| compound | symmetry | case | functional | calculated bandgap [eV] |
|---|---|---|---|---|
| monoclinic Pt5Ni3Ge2Si6 | Pm | - | vdW-DF | 0.0 |
| trigonal B2NP | P3m1 | uniaxial [1-100] strain of +1%, laterally clamped | DFT (PBEsol) | 0.2 |